First-principles data

Calculations on BaTi2O5 (barium dititanate) (C2) (temperature: 100) with r²SCAN yield a highest principal lattice thermal conductivity (LTC) at 100 K from an r2SCAN phonon BTE calculation of 9.31 W m-1 K-1, a direction-averaged phonon thermal conductivity of the isotopically pure crystal at 100 K from the Boltzmann transport equation with r2SCAN of 8.67 W m-1 K-1, a four-phonon scattering rate of heat-carrying phonons normalized to their total rate at 100 K (Boltzmann equation, r2SCAN functional) of 3.7 %, a phonon mean free path at 50% cumulative lattice thermal conductivity at 100 K (BTE, r2SCAN) of 210.9 nm, a κL along a at 100 K (BTE, r2SCAN) of 8.95 W m-1 K-1 and a BTE-calculated b-direction phonon thermal conductivity κph at 100 K in r2SCAN of 9.09 W m-1 K-1.
Calculations on chalcopyrite zinc silicon arsenide (I-42d) (temperature: 100) with r2SCAN+rVV10 yield a highest principal lattice thermal conductivity (LTC) at 100 K from an r2SCAN phonon BTE calculation of 96.09 W m-1 K-1, a direction-averaged phonon thermal conductivity of the isotopically pure crystal at 100 K from the Boltzmann transport equation with r2SCAN of 108.79 W m-1 K-1, a four-phonon scattering rate of heat-carrying phonons normalized to their total rate at 100 K (Boltzmann equation, r2SCAN functional) of 2.3 %, a phonon mean free path at 50% cumulative lattice thermal conductivity at 100 K (BTE, r2SCAN) of 1784.7 nm, a κL along a at 100 K (BTE, r2SCAN) of 96.09 W m-1 K-1 and a BTE-calculated b-direction phonon thermal conductivity κph at 100 K in r2SCAN of 96.09 W m-1 K-1.
With r²SCAN, we obtain for Sr(N3)2 (strontium azide) (Fddd) (temperature: 100) a highest principal lattice thermal conductivity (LTC) at 100 K from an r2SCAN phonon BTE calculation of 8.28 W m-1 K-1, a direction-averaged phonon thermal conductivity of the isotopically pure crystal at 100 K from the Boltzmann transport equation with r2SCAN of 6.95 W m-1 K-1, a four-phonon scattering rate of heat-carrying phonons normalized to their total rate at 100 K (Boltzmann equation, r2SCAN functional) of 24.9 %, a phonon mean free path at 50% cumulative lattice thermal conductivity at 100 K (BTE, r2SCAN) of 60.7 nm, a κL along a at 100 K (BTE, r2SCAN) of 6.82 W m-1 K-1 and a BTE-calculated b-direction phonon thermal conductivity κph at 100 K in r2SCAN of 8.28 W m-1 K-1.
With r²SCAN, we obtain for ScAlCO (P6_3mc) (temperature: 100) a highest principal lattice thermal conductivity (LTC) at 100 K from an r2SCAN phonon BTE calculation of 181.60 W m-1 K-1, a direction-averaged phonon thermal conductivity of the isotopically pure crystal at 100 K from the Boltzmann transport equation with r2SCAN of 177.84 W m-1 K-1, a four-phonon scattering rate of heat-carrying phonons normalized to their total rate at 100 K (Boltzmann equation, r2SCAN functional) of 0.6 %, a phonon mean free path at 50% cumulative lattice thermal conductivity at 100 K (BTE, r2SCAN) of 908.7 nm, a κL along a at 100 K (BTE, r2SCAN) of 181.60 W m-1 K-1 and a BTE-calculated b-direction phonon thermal conductivity κph at 100 K in r2SCAN of 181.60 W m-1 K-1.
With r²SCAN, we obtain for K2SiAs2 (Ibam) (temperature: 100) a highest principal lattice thermal conductivity (LTC) at 100 K from an r2SCAN phonon BTE calculation of 8.10 W m-1 K-1, a direction-averaged phonon thermal conductivity of the isotopically pure crystal at 100 K from the Boltzmann transport equation with r2SCAN of 4.87 W m-1 K-1, a four-phonon scattering rate of heat-carrying phonons normalized to their total rate at 100 K (Boltzmann equation, r2SCAN functional) of 4.1 %, a phonon mean free path at 50% cumulative lattice thermal conductivity at 100 K (BTE, r2SCAN) of 75.2 nm, a κL along a at 100 K (BTE, r2SCAN) of 3.69 W m-1 K-1 and a BTE-calculated b-direction phonon thermal conductivity κph at 100 K in r2SCAN of 2.67 W m-1 K-1.
With r2SCAN+rVV10, we obtain for MgBeTe2 (I-42d) (temperature: 100) a highest principal lattice thermal conductivity (LTC) at 100 K from an r2SCAN phonon BTE calculation of 56.44 W m-1 K-1, a direction-averaged phonon thermal conductivity of the isotopically pure crystal at 100 K from the Boltzmann transport equation with r2SCAN of 78.80 W m-1 K-1, a four-phonon scattering rate of heat-carrying phonons normalized to their total rate at 100 K (Boltzmann equation, r2SCAN functional) of 2.2 %, a phonon mean free path at 50% cumulative lattice thermal conductivity at 100 K (BTE, r2SCAN) of 676.5 nm, a κL along a at 100 K (BTE, r2SCAN) of 56.44 W m-1 K-1 and a BTE-calculated b-direction phonon thermal conductivity κph at 100 K in r2SCAN of 56.44 W m-1 K-1.